Calculated properties

| crystal | space group | case | experiment | functional | remark | formation enthalpy [eV atom⁻¹] |
|---|---|---|---|---|---|---|
| Y3Sc2GaSe6 | Cm | - | - | r2SCAN | - | -1.70 |
| MgNiN | P4/mmm | - | - | PBEsol | - | -0.42 |
| Ti3Ru2 | P4/mmm | - | - | PBEsol | - | -0.61 |
| SrPtIn | P-62m | - | - | SOGGA | doubtful: it includes the strain energy of another functional's geometry | -0.67 |
| Mn2TiS4 | C2/m | - | - | HSE06 | doubtful: it includes the strain energy of another functional's geometry | -0.92 |
| MnZnGa4O8 | F-43m | - | - | WC | doubtful: it includes the strain energy of another functional's geometry | -1.80 |
| Co3RhAs4P4 | P1 | - | - | AM05 | doubtful: it includes the strain energy of another functional's geometry | -0.52 |
| VSnSe4 | C2/m | - | - | r2SCAN+D3(BJ) | - | -0.60 |
| Y8CoIr3Pd2 | Pm | - | - | HSE06 | - | -0.75 |
| ordered InSe0.5S0.5 | Imm2 | - | - | r2SCAN+rVV10 | doubtful: it includes the strain energy of another functional's geometry | -0.69 |
| Ca2RhIn3 | P63/mmc | - | - | PET-OMat-S (machine-learned potential) | - | -0.47 |
| Sn5GeSi6N16 | P1 | - | - | PBEsol | doubtful: two programs disagree under PBEsol | -0.47 |
| InSnSe3 | P-31m | 2D sheet, 1 layer | - | mBEEF | doubtful: it includes the strain energy of another functional's geometry | -0.36 |
| SrBe2P2 | I4/mmm | - | - | LDA | doubtful: it includes the strain energy of another functional's geometry | -0.76 |
| Li2CO3 | P63/mmc | - | Li2CO3 (C2/c): formation enthalpy -1215.9 kJ/mol (298 K) | RPA@r2SCAN | - | -1.88 |
| Pd6SnTe2 | I4mm | - | - | HSE06 | doubtful: it includes the strain energy of another functional's geometry | -0.60 |
| ordered In0.5Ga1.5S3 | P1 | - | - | PET-OMat-S+D3(BJ) (machine-learned potential) | - | -0.74 |
| YSc3Al2N6 | Cm | - | - | HSE06 | - | -1.64 |
| Li2MgZnN2 | R3m | - | - | PBEsol | - | -0.52 |
| NaMn3O6 | C2/m | - | - | PBEsol | - | -1.81 |
| SrCaPdGa | Amm2 | - | - | r2SCAN+SOC | doubtful: it includes the strain energy of another functional's geometry | -0.59 |
| La2PdIn2 | C2/m | - | - | r2SCAN+SOC | - | -0.72 |
| Ca3MgMo4O16 | C2 | - | - | r2SCAN | - | -2.66 |
| ZrSn3Te7S | Pm | - | - | MACE-MPA-0 (machine-learned potential) | doubtful: it includes the strain energy of another functional's geometry | -0.34 |